When Ir self-diffusion along the coincidence interface of Ir(111) with Si-terminated 3C-SiC(111) (4:3 lattice match, 30° rotation, strains of 1.9% and 1.9% in SiC) is calculated with RPBE (remark: the same calculation in r2SCAN missed its lab check; an idealized interface), the vacancy migration barrier along [-101] (Ir vacancy) is 2.34 eV, the vacancy migration barrier along [1-21] (Ir vacancy) is 2.34 eV, the E_m of the Ir self-interstitial along [-101] is 1.10 eV and the E_m of the Ir self-interstitial along [1-21] is 1.10 eV. When Ir self-diffusion along the coincidence interface of Ir(111) with Ti(0001) (16:13 surface unit cells, twist angle 13.9°, in-plane strain in Ti of 2.7% and 2.7%) is calculated with DFT (PBEsol) (remark: the same calculation in r2SCAN missed its lab check; an idealized interface; metastable, as the host can rebuild around the defect; the interface's composition is only metastable; a lower structure of the clean boundary exists), the vacancy migration barrier along [-101] (Ir vacancy) is 1.96 eV, the vacancy migration barrier along [1-21] (Ir vacancy) is 1.96 eV, the E_m of the Ir self-interstitial along [-101] is 0.98 eV and the E_m of the Ir self-interstitial along [1-21] is 0.98 eV.